Relaxed structures from a DFT study of K on B's site in Al7BN8 (Cm)

They can include metastable forms and reference structures, such as a clean host or a free molecule. Learned potentials proposed many of the starting structures, and made any amorphous part.

A periodic cell (Al42B5KN48, charge +3, net moment 1 μB), relaxed in HSE06 with forces of up to 0.14 eV/Å left:
96
Lattice="9.7657 0 0.0055 4.8829 -9.1373 0.0027 -0.0177 0 -10.5579" pbc="T T T"
Al 9.736 -6.127 -10.546
N 12.858 -6.074 -10.54
Al 4.853 -3.068 -10.517
N 7.973 -3.1 -10.547
Al 9.806 -3.141 -10.55
Al 4.982 -0.011 -10.501
Al 2.23 -1.567 -10.373
Al 7.14 -7.605 -10.01
Al 12.283 -7.597 -9.755
Al 7.348 -1.583 -9.79
N 5.338 -7.647 -9.675
N 10.318 -1.546 -9.665
N 10.423 -7.607 -9.641
N 5.464 -4.561 -9.604
Al 7.326 -4.559 -9.643
N 10.32 -4.632 -9.606
Al 12.193 -4.635 -9.63
N 5.458 -1.562 -9.596
N 7.673 -7.24 -8.153
N 8.691 -7.776 -7.947
Al 4.803 -7.589 -7.883
Al 4.914 -4.6 -7.851
Al 9.762 -4.591 -7.859
N 7.74 -1.737 -7.865
Al 9.649 -1.614 -7.918
Al 10.599 -7.636 -7.774
N 12.616 -7.453 -7.807
N 3.047 -4.79 -7.828
N 7.889 -4.408 -7.779
Al 5.797 -1.586 -7.795
K 2.721 -0.848 -7.364
N 5.459 -6.129 -6.982
N 10.392 -3.04 -7.015
N 0.096 -0.044 -7.05
B 12.243 -6.089 -6.949
N 10.646 -5.982 -6.932
Al 7.236 -5.857 -6.865
N 5.718 -3.179 -6.931
B 7.333 -3.176 -6.927
Al 7.72 -0.038 -6.858
N 5.715 -0.069 -6.847
Al 2.261 -3.672 -6.689
N 12.75 -6.086 -5.387
N 7.86 -3.075 -5.404
N 8 -6.099 -5.26
Al 4.867 -6.126 -5.232
Al 9.879 -6.098 -5.217
N 3.107 -3.078 -5.237
Al 4.994 -3.077 -5.208
Al 9.731 -3.032 -5.24
Al 0.091 -0.018 -5.197
Al 4.932 -0.025 -5.145
N 7.993 -0.02 -5.074
N 3.106 -0.033 -4.951
N 10.392 -4.535 -4.35
N 5.5 -7.605 -4.335
Al 7.386 -7.592 -4.315
N 10.404 -7.601 -4.312
Al 12.25 -7.649 -4.296
Al 2.504 -4.585 -4.259
N 5.489 -4.625 -4.332
Al 7.367 -4.614 -4.324
Al 2.496 -1.585 -4.259
N 5.508 -1.58 -4.289
N 10.383 -1.574 -4.329
Al 7.356 -1.528 -4.299
Al 4.954 -7.638 -2.565
Al 9.836 -7.598 -2.561
Al 4.967 -4.577 -2.554
Al 9.824 -4.594 -2.57
Al 9.827 -1.538 -2.564
N 12.802 -7.762 -2.464
N 7.917 -7.401 -2.477
N 7.913 -4.7 -2.519
N 3.043 -4.472 -2.488
Al 4.951 -1.573 -2.535
N 7.916 -1.419 -2.468
N 3.018 -1.747 -2.414
Al 7.425 -9.098 -1.856
N 5.705 -6.102 -1.719
B 7.347 -6.067 -1.744
N 10.417 -6.09 -1.694
Al 12.245 -6.117 -1.692
B 2.471 -3.145 -1.746
N 5.534 -3.076 -1.666
Al 7.363 -3.075 -1.713
N 10.597 -3.074 -1.706
N 0.7 -0.029 -1.703
N 5.679 -0.014 -1.715
B 7.32 -0.02 -1.733
N 7.852 -6.061 -0.159
N 7.839 -0.031 -0.154
N 2.988 -3.162 -0.137
N 7.984 -9.132 -0.013
Al 4.95 -6.05 -0.003
Al 9.69 -0.022 -0.034

A periodic cell (Al42B5KN48, charge +4), relaxed in DD-RSH-CAM with forces of up to 0.42 eV/Å left:
96
Lattice="9.7657 0 0.0055 4.8829 -9.1373 0.0027 -0.0177 0 -10.5579" pbc="T T T"
Al 9.753 -6.11 -10.542
N 12.864 -6.077 -10.535
Al 4.928 -6.032 -10.542
Al 4.856 -3.056 -10.521
N 7.979 -3.082 -10.537
Al 9.813 -3.132 -10.545
Al 4.993 -0.009 -10.528
Al 7.1 -7.604 -10.374
Al 2.241 -1.562 -10.369
Al 12.27 -7.598 -9.783
Al 7.344 -1.571 -9.786
N 5.425 -7.635 -9.666
N 10.331 -1.537 -9.656
N 10.405 -7.605 -9.627
N 10.331 -4.621 -9.602
Al 12.199 -4.629 -9.632
N 5.46 -4.547 -9.6
Al 7.32 -4.539 -9.642
N 5.459 -1.546 -9.602
N 8.403 -8.131 -8.224
Al 4.83 -7.59 -7.892
Al 4.906 -4.59 -7.853
Al 9.754 -4.581 -7.868
Al 9.645 -1.621 -7.916
Al 10.685 -7.606 -7.802
N 12.628 -7.457 -7.821
N 7.877 -7.277 -7.807
N 3.041 -4.804 -7.821
N 7.885 -4.399 -7.785
N 7.721 -1.72 -7.847
Al 5.774 -1.564 -7.798
K 2.671 -1.026 -7.211
N 5.477 -6.127 -6.99
B 12.255 -6.089 -6.954
N 10.383 -3.048 -7.006
N 0.073 -0.045 -7.049
N 10.617 -5.988 -6.939
N 5.709 -3.165 -6.932
B 7.32 -3.147 -6.923
N 5.604 -0.016 -6.889
Al 7.75 -0.028 -6.864
Al 7.211 -5.747 -6.78
Al 2.224 -3.741 -6.652
N 12.744 -6.078 -5.399
N 7.855 -3.074 -5.4
Al 4.859 -6.128 -5.232
N 8.001 -6.086 -5.222
Al 9.881 -6.094 -5.205
N 3.1 -3.09 -5.241
Al 4.988 -3.078 -5.205
Al 9.723 -3.027 -5.233
Al 0.07 -0.012 -5.188
Al 4.923 -0.011 -5.131
N 7.97 -0.016 -5.083
N 3.102 -0.032 -4.878
N 10.397 -4.529 -4.353
N 5.492 -7.602 -4.331
Al 7.374 -7.578 -4.294
N 10.402 -7.592 -4.306
Al 12.243 -7.648 -4.297
N 5.486 -4.629 -4.33
Al 7.361 -4.594 -4.298
Al 2.487 -1.613 -4.254
N 5.509 -1.575 -4.305
N 10.375 -1.564 -4.329
Al 7.35 -1.522 -4.301
Al 2.507 -4.581 -4.243
Al 4.956 -7.633 -2.56
Al 9.844 -7.59 -2.554
Al 9.843 -4.588 -2.564
Al 9.831 -1.531 -2.558
N 12.809 -7.758 -2.468
N 7.915 -7.391 -2.452
N 7.926 -4.683 -2.511
Al 4.973 -4.575 -2.545
N 3.053 -4.482 -2.479
Al 4.967 -1.579 -2.548
N 7.923 -1.409 -2.473
N 3.033 -1.782 -2.438
Al 2.563 -0.013 -1.945
B 7.367 -6.024 -1.761
B 7.328 -0.017 -1.751
N 5.721 -6.102 -1.696
N 10.427 -6.086 -1.689
Al 12.253 -6.116 -1.69
B 2.478 -3.149 -1.747
N 5.545 -3.074 -1.666
Al 7.371 -3.058 -1.701
N 10.598 -3.066 -1.701
N 0.721 -0.016 -1.692
N 5.692 -0.013 -1.726
N 7.886 -6.018 -0.148
N 2.995 -3.157 -0.139
N 3.123 -0.011 -0.101
N 7.855 -0.023 -0.148
Al 9.699 -0.021 -0.019

A periodic cell (Al42B5KN48, charge +2, net moment 2 μB), relaxed in DD-RSH-CAM with forces of up to 0.34 eV/Å left:
96
Lattice="9.7657 0 0.0055 4.8829 -9.1373 0.0027 -0.0177 0 -10.5579" pbc="T T T"
Al 4.998 -6.08 -10.551
Al 4.997 -0.005 -10.551
N 12.897 -6.083 -10.545
Al 2.231 -1.564 -10.454
Al 7.386 -1.549 -9.842
N 5.496 -7.629 -9.657
N 10.412 -7.599 -9.722
Al 12.249 -7.567 -9.683
Al 7.382 -7.545 -9.731
Al 12.221 -4.634 -9.653
N 5.493 -1.562 -9.675
N 10.34 -1.537 -9.69
Al 7.351 -4.555 -9.646
N 10.34 -4.622 -9.634
N 5.487 -4.549 -9.635
N 8.114 -7.325 -8.094
Al 4.896 -7.558 -7.897
Al 9.917 -7.571 -7.933
N 12.769 -7.357 -7.85
N 3.065 -4.725 -7.86
Al 4.962 -4.602 -7.872
Al 9.753 -4.612 -7.888
N 7.758 -1.673 -7.937
Al 5.848 -1.562 -7.881
Al 9.641 -1.6 -7.932
N 7.881 -4.4 -7.768
K 2.713 -0.683 -7.695
N 10.63 -9.088 -7.1
N 0.09 -0.037 -7.056
Al 12.582 -9.04 -7.015
N 5.548 -6.104 -7.003
Al 7.388 -6.092 -7.02
B 12.206 -6.146 -7.041
N 10.617 -6.047 -7.005
N 5.709 -3.131 -6.963
N 10.384 -3.044 -7.038
B 7.309 -3.227 -6.932
Al 2.28 -3.608 -6.738
N 8.485 -9.053 -5.592
N 12.751 -6.056 -5.423
N 7.85 -3.072 -5.432
Al 10.314 -9.113 -5.306
Al 4.863 -6.073 -5.309
N 7.986 -6.104 -5.26
Al 9.874 -6.108 -5.263
Al 9.705 -3.057 -5.287
N 12.738 -9.134 -5.168
N 3.073 -3.038 -5.237
Al 4.976 -3.039 -5.246
Al 0.014 -0.005 -5.229
N 2.645 -0.019 -4.797
N 5.466 -4.588 -4.365
Al 7.345 -4.598 -4.392
N 10.383 -4.535 -4.389
N 5.372 -7.563 -4.333
N 10.457 -7.57 -4.327
Al 12.31 -7.581 -4.308
Al 2.49 -4.598 -4.304
N 10.244 -1.586 -4.321
N 5.529 -1.544 -4.341
Al 7.396 -1.543 -4.317
Al 7.229 -7.404 -4.219
Al 2.325 -1.725 -4.162
Al 9.858 -7.576 -2.59
N 7.908 -4.666 -2.574
Al 4.964 -4.567 -2.583
Al 9.816 -4.583 -2.605
Al 4.961 -1.541 -2.58
N 12.795 -7.742 -2.477
Al 4.915 -7.615 -2.542
N 7.926 -7.384 -2.497
N 3.036 -4.463 -2.526
Al 9.783 -1.519 -2.532
N 7.899 -1.397 -2.482
N 3.014 -1.705 -2.423
N 10.571 -9.134 -1.753
Al 7.41 -9.026 -1.804
B 12.207 -9.12 -1.733
N 5.704 -6.084 -1.746
N 10.425 -6.064 -1.729
Al 12.251 -6.102 -1.678
B 7.347 -6.043 -1.717
B 2.476 -3.162 -1.749
N 5.528 -3.055 -1.72
Al 7.355 -3.071 -1.734
N 10.595 -3.063 -1.726
N 0.69 -0.009 -1.721
N 12.764 -9.119 -0.165
N 7.856 -6.034 -0.214
N 2.999 -3.164 -0.189
Al 4.867 -9.092 -0.01
N 8 -9.132 -0.027
Al 9.746 -6.111 -0.022
Al 4.892 -3.07 0.001
N 8 -3.089 -0.022
Al 9.83 -3.132 -0.001

A periodic cell (Al42B5KN48, charge -1, net moment 1 μB), relaxed in DD-RSH-CAM with forces of up to 0.14 eV/Å left:
96
Lattice="9.7657 0 0.0055 4.8829 -9.1373 0.0027 -0.0177 0 -10.5579" pbc="T T T"
Al 4.862 -3.052 -10.552
Al 0.03 -0.001 -10.55
Al 5.007 -0.002 -10.553
Al 5.016 -6.072 -10.545
Al 9.745 -6.09 -10.549
N 12.912 -6.094 -10.533
Al 9.899 -3.069 -10.542
N 8.03 -3.047 -10.536
N 3.116 -0.002 -10.511
N 10.43 -7.601 -9.708
Al 12.261 -7.596 -9.696
Al 7.402 -7.525 -9.74
Al 2.519 -1.617 -9.742
N 5.547 -1.54 -9.711
Al 7.377 -1.545 -9.699
N 5.498 -7.625 -9.621
Al 2.498 -4.615 -9.627
N 10.373 -4.601 -9.615
N 5.491 -4.54 -9.618
Al 7.381 -4.525 -9.624
N 10.382 -1.515 -9.619
N 8.161 -7.08 -8.168
N 3.28 -2.063 -8.172
Al 4.793 -7.5 -7.906
Al 9.897 -7.524 -7.925
Al 5.016 -1.618 -7.929
Al 9.674 -1.641 -7.904
N 12.688 -7.499 -7.811
N 3.027 -4.846 -7.773
Al 4.93 -4.561 -7.846
Al 9.814 -4.58 -7.843
N 7.911 -4.297 -7.769
N 7.804 -1.642 -7.815
K 2.501 -0.004 -7.095
N 5.545 -6.101 -7.002
N 10.622 -6.068 -6.978
B 12.206 -6.105 -7.004
Al 7.397 -5.946 -7.019
Al 2.514 -3.196 -7.023
N 5.74 -3.075 -6.981
B 7.323 -3.038 -7.007
N 10.428 -3.039 -7
N 0.156 -0.002 -7.012
N 5.398 -0.003 -6.996
Al 7.291 -0.003 -6.969
N 12.777 -6.109 -5.383
N 7.895 -3.032 -5.386
Al 4.897 -6.099 -5.276
N 8.002 -6.099 -5.263
Al 9.889 -6.094 -5.252
N 3.12 -3.043 -5.267
Al 5.006 -3.049 -5.255
Al 9.78 -3.042 -5.273
Al 4.906 -0.002 -5.152
N 7.908 -0.003 -5.217
Al -0.004 -0.002 -5.14
N 3.148 -0.002 -4.742
Al 2.505 -4.555 -4.382
N 5.507 -4.6 -4.366
Al 7.388 -4.586 -4.379
N 10.39 -4.542 -4.363
N 5.487 -7.596 -4.338
N 10.418 -7.589 -4.323
Al 12.258 -7.615 -4.331
N 5.536 -1.552 -4.326
Al 7.376 -1.527 -4.333
N 10.371 -1.545 -4.336
Al 7.392 -7.55 -4.237
Al 2.51 -1.592 -4.24
Al 4.97 -7.618 -2.55
Al 9.842 -7.584 -2.564
N 7.936 -4.665 -2.553
Al 4.966 -4.561 -2.589
Al 9.849 -4.581 -2.586
N 3.053 -4.478 -2.557
Al 4.959 -1.558 -2.568
N 12.822 -7.753 -2.497
Al 9.853 -1.523 -2.548
N 7.941 -1.389 -2.499
N 7.925 -7.401 -2.43
N 3.042 -1.741 -2.433
N 5.713 -0.002 -1.753
N 5.71 -6.077 -1.738
B 7.374 -6.057 -1.713
N 10.447 -6.076 -1.705
Al 12.282 -6.09 -1.697
B 2.491 -3.083 -1.716
N 5.563 -3.065 -1.708
Al 7.398 -3.051 -1.7
N 10.593 -3.063 -1.734
N 0.694 -0.002 -1.715
Al 2.536 -0.002 -1.715
B 7.365 -0.003 -1.729
N 7.865 -6.008 -0.211
N 2.983 -3.133 -0.215
N 7.921 -0.002 -0.139

A periodic cell (Al42B5KN48, charge -2), relaxed in DD-RSH-CAM with forces of up to 0.17 eV/Å left:
96
Lattice="9.7657 0 0.0055 4.8829 -9.1373 0.0027 -0.0177 0 -10.5579" pbc="T T T"
Al 5.01 -6.077 -10.539
Al 9.737 -6.091 -10.541
N 12.907 -6.083 -10.536
Al 4.855 -3.05 -10.544
N 8.025 -3.057 -10.539
Al 9.893 -3.063 -10.535
Al 0.032 -0.001 -10.544
N 3.114 -0.001 -10.512
Al 5.007 -0.002 -10.549
N 10.434 -7.6 -9.715
Al 12.265 -7.585 -9.685
Al 7.396 -7.527 -9.73
Al 2.514 -1.612 -9.732
Al 7.382 -1.555 -9.688
N 5.551 -1.54 -9.718
N 5.497 -7.622 -9.626
Al 2.494 -4.61 -9.623
N 10.371 -4.6 -9.617
N 5.488 -4.54 -9.62
Al 7.377 -4.53 -9.62
N 10.38 -1.517 -9.624
N 8.186 -7.076 -8.175
N 3.304 -2.062 -8.178
Al 4.804 -7.566 -7.871
Al 9.931 -7.532 -7.917
Al 5.05 -1.609 -7.92
Al 9.688 -1.573 -7.869
N 12.675 -7.45 -7.826
N 3.019 -4.829 -7.772
Al 4.922 -4.572 -7.846
Al 9.805 -4.568 -7.843
N 7.903 -4.31 -7.769
N 7.793 -1.688 -7.83
K 2.551 0 -7.069
N 5.543 -6.104 -7.008
N 10.614 -6.053 -6.975
B 12.201 -6.1 -7.022
Al 7.393 -5.959 -7.025
Al 2.511 -3.18 -7.028
N 5.732 -3.089 -6.978
B 7.318 -3.04 -7.024
N 10.426 -3.035 -7.006
N 0.108 -0.001 -7.024
N 5.457 -0.002 -6.991
Al 7.445 -0.001 -6.963
N 12.775 -6.106 -5.38
N 7.894 -3.033 -5.383
Al 4.897 -6.109 -5.283
N 7.997 -6.102 -5.263
Al 9.884 -6.088 -5.253
Al 5.002 -3.053 -5.256
N 3.115 -3.038 -5.267
Al 9.78 -3.031 -5.28
Al 4.95 -0.002 -5.155
N 7.875 -0.002 -5.155
Al 9.741 -0.001 -5.218
N 3.191 -0.001 -4.707
Al 2.503 -4.553 -4.387
N 5.503 -4.604 -4.364
Al 7.385 -4.586 -4.384
N 10.386 -4.536 -4.362
N 5.485 -7.606 -4.345
N 10.416 -7.572 -4.312
Al 12.254 -7.612 -4.317
N 5.533 -1.569 -4.315
Al 7.371 -1.528 -4.32
N 10.369 -1.534 -4.343
Al 7.387 -7.558 -4.239
Al 2.504 -1.582 -4.242
Al 4.966 -7.624 -2.562
Al 9.831 -7.583 -2.563
N 7.929 -4.663 -2.554
Al 4.961 -4.562 -2.589
Al 9.844 -4.578 -2.586
N 3.047 -4.477 -2.557
Al 4.949 -1.557 -2.567
Al 9.85 -1.516 -2.559
N 12.819 -7.747 -2.481
N 7.938 -1.393 -2.483
N 7.916 -7.397 -2.427
N 3.033 -1.743 -2.429
N 5.708 -0.001 -1.751
N 5.702 -6.079 -1.738
B 7.365 -6.058 -1.71
N 10.438 -6.073 -1.701
Al 12.274 -6.088 -1.693
B 2.482 -3.082 -1.713
N 5.554 -3.066 -1.705
Al 7.391 -3.052 -1.696
N 10.585 -3.061 -1.735
N 0.692 -0.001 -1.715
Al 2.533 -0.001 -1.715
B 7.364 -0.002 -1.715
N 7.859 -6.01 -0.212
N 2.976 -3.129 -0.215
N 7.92 -0.001 -0.13

A periodic cell (Al42B5KN48, charge -1, net moment 1 μB), relaxed in DD-RSH-CAM:
96
Lattice="9.7657 0 0.0055 4.8829 -9.1373 0.0027 -0.0177 0 -10.5579" pbc="T T T"
Al 4.903 -9.131 -10.544
N 7.996 -9.131 -10.506
Al 9.889 -9.135 -10.548
Al 5.012 -6.081 -10.542
Al 9.736 -6.095 -10.549
N 12.909 -6.089 -10.539
N 8.02 -3.056 -10.541
Al 9.882 -3.067 -10.535
Al 2.477 -1.585 -9.806
N 10.429 -7.601 -9.709
Al 12.26 -7.583 -9.684
Al 7.391 -7.521 -9.722
N 5.528 -1.552 -9.71
Al 7.375 -1.557 -9.704
N 5.493 -7.623 -9.624
Al 2.477 -4.635 -9.639
N 10.361 -4.602 -9.616
N 5.491 -4.543 -9.62
Al 7.378 -4.532 -9.625
N 10.376 -1.515 -9.618
N 8.173 -7.11 -8.152
N 3.304 -2.029 -8.158
Al 4.81 -7.564 -7.871
Al 9.929 -7.522 -7.914
Al 5.177 -1.579 -7.897
Al 9.659 -1.571 -7.87
N 12.681 -7.425 -7.824
N 3.039 -4.788 -7.799
Al 4.951 -4.6 -7.846
Al 9.796 -4.565 -7.844
N 7.898 -4.316 -7.769
N 7.761 -1.684 -7.834
K 2.547 -0.062 -7.102
N 10.346 -9.124 -6.981
Al 12.357 -9.115 -6.951
N 5.547 -6.114 -6.999
B 12.2 -6.094 -7.021
Al 7.397 -5.971 -7.014
N 10.62 -6.036 -6.979
Al 2.477 -3.23 -6.973
N 5.717 -3.098 -6.98
B 7.318 -3.05 -7.019
N 10.42 -3.022 -7.007
N 0.091 -0.003 -7.025
N 12.774 -6.089 -5.383
N 7.885 -3.028 -5.39
Al 4.897 -6.105 -5.276
N 8.002 -6.095 -5.259
N 3.114 -3.027 -5.261
Al 9.771 -3.025 -5.271
Al 14.627 -9.133 -5.208
Al 9.887 -6.08 -5.25
Al 5.003 -3.051 -5.246
Al 9.828 -9.128 -5.146
N 12.762 -9.131 -5.147
N 8.058 -9.135 -4.738
N 5.501 -4.6 -4.363
Al 7.385 -4.585 -4.381
Al 2.502 -4.547 -4.369
N 10.388 -4.527 -4.359
N 5.484 -7.601 -4.344
N 10.415 -7.566 -4.312
Al 12.252 -7.605 -4.316
N 5.527 -1.56 -4.318
Al 7.366 -1.519 -4.32
N 10.365 -1.531 -4.338
Al 7.386 -7.553 -4.247
Al 2.498 -1.57 -4.234
Al 4.964 -7.622 -2.562
Al 9.832 -7.577 -2.564
N 7.932 -4.661 -2.553
Al 4.965 -4.565 -2.589
Al 9.845 -4.574 -2.583
Al 4.95 -1.552 -2.567
Al 9.847 -1.51 -2.555
N 12.817 -7.745 -2.48
N 3.048 -4.465 -2.541
N 7.935 -1.389 -2.483
N 7.917 -7.396 -2.43
N 3.033 -1.735 -2.418
N 5.573 -9.135 -1.707
Al 7.412 -9.121 -1.716
N 5.704 -6.078 -1.737
B 7.366 -6.06 -1.71
N 10.439 -6.069 -1.703
Al 12.274 -6.09 -1.694
B 2.481 -3.076 -1.712
N 5.559 -3.064 -1.716
Al 7.395 -3.051 -1.704
N 10.593 -3.055 -1.723
N 5.706 0.001 -1.749
B 7.362 0 -1.722
N 7.86 -6.014 -0.207
N 2.993 -3.128 -0.173
N 7.91 -0.002 -0.125
Al 4.896 -3.067 -0.011

A periodic cell (Al42B5KN48, net moment 2 μB), relaxed in DD-RSH-CAM:
96
Lattice="9.7657 0 0.0055 4.8829 -9.1373 0.0027 -0.0177 0 -10.5579" pbc="T T T"
Al 0.019 -0.008 -10.553
Al 5.007 -0.005 -10.554
Al 5.003 -6.066 -10.539
N 12.906 -6.093 -10.536
Al 9.901 -3.06 -10.543
N 8.032 -3.036 -10.539
N 3.114 -0.007 -10.506
Al 7.365 -7.549 -9.812
N 10.409 -7.586 -9.705
Al 12.254 -7.593 -9.707
Al 2.516 -1.622 -9.736
N 5.548 -1.537 -9.705
Al 7.379 -1.54 -9.697
N 5.496 -7.627 -9.614
Al 2.504 -4.612 -9.628
N 10.38 -4.595 -9.615
N 5.487 -4.535 -9.617
Al 7.368 -4.495 -9.638
N 10.383 -1.509 -9.616
N 8.168 -7.091 -8.162
N 3.268 -2.027 -8.147
Al 4.766 -7.508 -7.902
Al 10.013 -7.544 -7.907
Al 5.019 -1.628 -7.926
Al 9.686 -1.629 -7.898
N 12.658 -7.506 -7.814
N 3.02 -4.839 -7.767
Al 4.918 -4.564 -7.849
Al 9.844 -4.547 -7.842
N 7.93 -4.331 -7.79
N 7.81 -1.662 -7.812
K 7.402 -9.08 -7.127
N 5.034 -9.133 -7.004
N 5.541 -6.112 -7.004
N 10.606 -6.053 -6.975
B 12.203 -6.092 -6.991
Al 7.365 -5.896 -6.966
Al 2.517 -3.181 -7.008
N 5.745 -3.09 -6.982
B 7.325 -3.047 -6.995
N 10.433 -3.027 -6.99
N 5.394 -0.009 -6.993
Al 7.3 -0.027 -6.96
N 12.768 -6.112 -5.393
N 7.894 -3.047 -5.392
Al 4.888 -6.1 -5.268
N 8 -6.107 -5.257
N 3.124 -3.048 -5.26
Al 9.781 -3.042 -5.266
Al 9.888 -6.094 -5.239
Al 5.008 -3.052 -5.25
N 7.915 -0.007 -5.218
Al 0.008 -0.005 -5.138
Al 4.902 -0.01 -5.146
N 3.13 -0.002 -4.779
Al 2.505 -4.555 -4.378
N 5.51 -4.604 -4.362
Al 7.388 -4.59 -4.359
N 10.388 -4.543 -4.361
N 5.485 -7.592 -4.335
N 10.415 -7.596 -4.327
Al 12.258 -7.623 -4.331
N 5.537 -1.553 -4.326
Al 7.378 -1.53 -4.333
N 10.37 -1.548 -4.331
Al 7.384 -7.557 -4.226
Al 2.507 -1.595 -4.247
Al 9.845 -7.588 -2.566
Al 4.968 -4.559 -2.584
Al 9.854 -4.577 -2.585
N 3.056 -4.476 -2.554
Al 4.961 -1.559 -2.567
N 12.823 -7.753 -2.497
Al 4.97 -7.619 -2.547
N 7.937 -4.674 -2.535
Al 9.854 -1.522 -2.546
N 7.942 -1.388 -2.501
N 7.928 -7.405 -2.418
N 3.043 -1.738 -2.437
N 5.717 -6.077 -1.722
B 7.372 -6.058 -1.708
N 10.451 -6.077 -1.715
Al 12.284 -6.089 -1.705
B 2.491 -3.085 -1.719
N 5.566 -3.064 -1.705
N 10.597 -3.062 -1.733
Al 7.399 -3.044 -1.701
N 0.695 0 -1.709
Al 2.536 -0.015 -1.721
N 5.713 0 -1.749
B 7.362 -0.002 -1.731
N 7.88 -6.004 -0.172
N 2.982 -3.131 -0.213
N 12.795 -9.133 -0.136
Al 9.785 -6.069 -0.013
Al 4.876 -3.045 0.003

A periodic cell (Al42B5KN48, charge +1, net moment 3 μB), relaxed in DD-RSH-CAM with forces of up to 0.18 eV/Å left:
96
Lattice="9.7657 0 0.0055 4.8829 -9.1373 0.0027 -0.0177 0 -10.5579" pbc="T T T"
Al 0.013 -0.007 -10.555
Al 5.006 -6.07 -10.549
N 12.91 -6.09 -10.541
Al 9.903 -3.062 -10.544
N 8.034 -3.042 -10.548
N 3.117 -0.008 -10.5
Al 5.007 -0.004 -10.549
Al 7.362 -7.558 -9.799
N 10.412 -7.584 -9.708
Al 12.257 -7.592 -9.719
Al 2.507 -1.613 -9.729
N 5.541 -1.542 -9.709
Al 7.375 -1.547 -9.704
N 5.493 -7.627 -9.622
Al 2.502 -4.612 -9.636
N 10.381 -4.598 -9.622
N 5.488 -4.541 -9.623
Al 7.369 -4.499 -9.645
N 10.377 -1.509 -9.626
N 8.163 -7.115 -8.149
N 3.25 -1.988 -8.126
Al 4.776 -7.511 -7.911
Al 10.013 -7.542 -7.916
Al 4.92 -4.566 -7.858
Al 9.842 -4.545 -7.852
Al 5.016 -1.63 -7.936
Al 9.687 -1.634 -7.911
N 12.664 -7.503 -7.823
N 3.023 -4.838 -7.774
N 7.926 -4.335 -7.794
N 7.809 -1.661 -7.816
K 7.414 -9.074 -7.023
N 5.537 -6.111 -7.009
N 10.604 -6.053 -6.98
B 12.201 -6.094 -6.999
Al 7.358 -5.9 -6.979
Al 2.509 -3.186 -7.022
N 5.74 -3.088 -6.987
B 7.323 -3.044 -7.007
N 10.429 -3.028 -6.994
N 0.147 -0.001 -7.013
N 5.396 -0.009 -6.999
Al 7.314 -0.024 -6.981
N 12.765 -6.115 -5.396
N 7.885 -3.044 -5.395
Al 4.885 -6.101 -5.28
N 7.997 -6.112 -5.266
Al 5.006 -3.061 -5.258
N 3.12 -3.044 -5.27
Al 9.773 -3.046 -5.278
Al 9.89 -6.089 -5.248
Al 5.019 -0.009 -5.173
N 7.881 -0.01 -5.219
Al 9.73 -0.004 -5.143
N 3.176 -0.006 -4.719
Al 2.504 -4.563 -4.385
N 5.509 -4.609 -4.369
Al 7.387 -4.583 -4.366
N 10.387 -4.541 -4.367
N 5.49 -7.607 -4.348
N 10.404 -7.596 -4.32
Al 12.255 -7.616 -4.328
N 5.525 -1.556 -4.324
Al 7.374 -1.539 -4.327
N 10.374 -1.537 -4.349
Al 7.357 -7.486 -4.198
Al 2.477 -1.669 -4.217
Al 4.968 -4.562 -2.59
Al 9.854 -4.578 -2.59
N 3.053 -4.464 -2.557
Al 4.979 -1.56 -2.553
N 12.82 -7.75 -2.505
Al 4.961 -7.626 -2.547
Al 9.863 -7.587 -2.549
N 7.936 -4.689 -2.542
Al 9.845 -1.518 -2.55
N 7.939 -1.397 -2.504
N 7.942 -7.439 -2.427
N 3.059 -1.703 -2.444
N 5.723 -6.085 -1.738
B 7.366 -6.053 -1.708
N 10.454 -6.071 -1.716
Al 12.286 -6.084 -1.705
B 2.481 -3.094 -1.717
N 5.565 -3.071 -1.71
Al 7.397 -3.057 -1.702
N 10.599 -3.056 -1.743
N 0.69 -0.003 -1.713
Al 2.525 -0.016 -1.688
N 5.718 -0.002 -1.747
B 7.362 -0.003 -1.727
N 7.877 -6.018 -0.177
N 2.981 -3.121 -0.217
N 7.907 -0.001 -0.146
Al 9.782 -6.07 -0.015
Al 4.878 -3.053 -0.001
